First-principles data

compound  space group  system  functional  remark  solution energy (against bulk Co) [eV]
tantalum aluminum carbide (Ta₂AlC)  #194  cobalt interstitial  PBEsol on r²SCAN geometries  not checked against measurements  0.58